First-principles data

Within r²SCAN, the nitrogen recoil atom in boron nitride (F-43m, no. 216) (primary knock-on atom with 4 bonds to B, initial kinetic energy 32.6 eV, directed along [-0.08 -1 -0.75], 33° from head-on with a bonded neighbor, aimed 0.4 Å wide of the N atom 2.5 Å ahead, one 184-atom simulation at 0 K) (remark: not checked against measurements) is found to have a potential energy over the perfect crystal's (at the trajectory's highest frame) of 26.45 eV.
The arsenic recoil atom in aluminum arsenide (F-43m, no. 216) (PKA bonded to 4 Al, 144-atom supercell, T = 0 K, recoil about 3° off [111] and 68° from the direction to a bonded neighbor, impact parameter 2.1 Å with the Al atom 4.2 Å ahead, single trajectory at a PKA energy of 14.3 eV) was studied in r2SCAN molecular dynamics, where its potential energy over the perfect crystal's (at 60.31 fs) equals 9.74 eV, its potential energy over the perfect crystal's (at 91.44 fs) equals 10.61 eV, its potential energy over the perfect crystal's (at 135.26 fs) equals 11.59 eV, its potential energy over the perfect crystal's (at 203.44 fs) equals 10.78 eV, its potential energy over the perfect crystal's (at 300.83 fs) equals 11.10 eV and its potential energy over the perfect crystal's (at 451.79 fs) equals 9.68 eV.